m-HfO2, defect pair of hafnium-site titanium and hafnium-site tin, charge -1, spin 1/2, about C1 symmetry, nucleus: Sn with 6 O at 2.02 to 2.20 Å, part of the defect, 3.18 Å from the atom with the most spin | PBEsol on HSE06 geometries | atomic spin population (Voronoi partitioning) 0.027 electrons